Simulation summary

Formula, Symmetry, Case, Functional, Remark, Result
the reaction CH3NCH2* → CH3NCH* + H* on Al/Sc-terminated Al3Sc(111), -, -, harmonic transition-state theory on optB88-vdW//rev-vdW-DF2, the same calculation in rev-vdW-DF2 missed its lab check on barriers, "log10(k1/s⁻¹), forward step, T = 200 °C 7.5; log10(k1/s⁻¹), forward step, T = 300 °C 8.5; log10(k1/s⁻¹), forward step, T = 400 °C 9.2; log10 of the site-normalized backward rate constant in s⁻¹ at unit coverages, 300 °C 8.1; log₁₀ of the surface reaction probability per collision from the gas phase at 300 °C 0.0"
Σ9 (221)[1-10] symmetric tilt grain boundary in diamond-cubic Ge, -, -, HSE, not checked against measurements; may not be converged, W_sep 2.38 J/m2
the gas-phase ligand exchange MoF6 + Al(C2H5)3 → Mo(C2H5)F5 + Al(C2H5)2F, -, -, ωB97X-D3(BJ), -, d(Mo-F) for the reacting bond of reactant 1 1.82 Å; Mo–F Mayer bond order in the first reactant (reacting bond) 0.97; Hirshfeld stockholder charge of the first reactant's molybdenum atom 1.15 e; length of the reacting Al–C bond in the second reactant 1.96 Å; Mayer bond index for the Al-C bond that reacts in the second reactant 1.03; Hirshfeld charge of the aluminum atom in the second reactant 0.57 e
gas-phase ion-pair formation e⁻ + AlHMeCl → AlHMe⁺ + Cl⁻ + e⁻, -, -, ωB97M-V//ωB97X-D3(BJ), not checked against measurements, thermodynamic threshold energy at 0 K 8.16 eV
InGaZnO₄ quenched into the amorphous state at 270 K ps⁻¹, -, "Zn atom (bonded to 4 O; to 3 O without the defect; 3.89 Å from the defect) at interstitial H (charge -1; as H on metal; nearest metals Ga at 1.6 Å, Ga at 2.0 Å, In at 2.6 Å, Zn at 3.5 Å and Zn at 3.5 Å)", HSE06 on r2SCAN geometries, "such values missed their lab check; a learned potential made the glass; usually not the lowest form at this charge; the sign means little, as η is near 1", ⁶⁷Zn quadrupolar coupling constant C_Q 30.2 MHz
MgZn₇Se₈, F-43m, "substitutional Zr impurity at the Mg site, an ordered alloy", HSE, a further charge may be stable, most positive thermodynamically stable charge state 2 e; minimum stable charge state 0.00 e
RhCl(CO)₂* → Rh(CO)₂* + Cl* on Rh(111) precovered with 11.9 H/nm², -, 1.01 nm² cell, harmonic transition-state theory on RPBE//rev-vdW-DF2, "may be too fast, as any rise to the separated fragments isn't counted", "log10(k1/s⁻¹), forward step, T = 200 °C 11.3; log10(k1/s⁻¹), forward step, T = 300 °C 11.6; log10(k1/s⁻¹), forward step, T = 400 °C 11.9; log₁₀ of the reaction probability per gas-surface collision at 300 °C, without blocking by the layer 0.0"
"amorphous mixed oxide of indium, gallium and zinc in the atomic proportions 4:2:3", -, "In atom (bonded to 5 O; 3.39 Å from the defect) at interstitial H (charge +1; as a hydroxyl; nearest metals Zn at 2.4 Å, In at 2.4 Å, In at 2.7 Å, In at 2.8 Å and In at 3.0 Å)", r²SCAN, "such values missed their lab check, which had only other elements; a learned potential made the glass", indium-115 quadrupolar coupling C_Q -96 MHz; quadrupole asymmetry parameter η 0.86